First-principles data

[r2SCAN molecular dynamics] fluorinated (-111) facet of m-HfO2 carrying 18.3 F per nm², one impact of a neutral 5 eV F atom, incident along the normal, aimed at a point 0.1 Å from the highest Hf atom, on a line that passes 0.54 Å from F 1.8 Å above the top and 0.10 Å from Hf at the top, slab at 0 K, at the moment of the greatest force on the projectile (remark: one trajectory, not a mean): instantaneous force on the projectile = 12.1 eV/Å, projectile distance to the closest fluorine atom = 1.45 Å, projectile position along the inward surface normal, with the highest host atom as zero = -3.03 Å